compound, symmetry, case, theory, result
HfZrO4, #7, "Sr_{Hf}–N_{O} complex, polar orthorhombic phase, Hf and Zr in alternate (001) planes, charge -1, at a 4-fold site of O, C1 symmetry", HSE06 at r2SCAN's lattice, bond length r(N–O) in the defect centre 1.502 Å
bixbyite In2O3, -, "N_{O}–Ga_{In} complex, charge +2, C1 symmetry", RPBE at r2SCAN's lattice, bond length r(N–O) in the defect centre 1.372 Å
monoclinic ZrO2, P21/c, "La on Zr's site next to N on O's site, charge 0, at a 4-fold site of O, C1 symmetry", r2SCAN, bond length r(N–O) in the defect centre 1.512 Å; net integrated spin magnetization 0 Bohr magnetons
rhombohedral LaAlO3, R-3c, "Hf on Al's site next to N on O's site, charge +2, C1 symmetry", HSE06 at r2SCAN's lattice, bond length r(N–O) in the defect centre 1.504 Å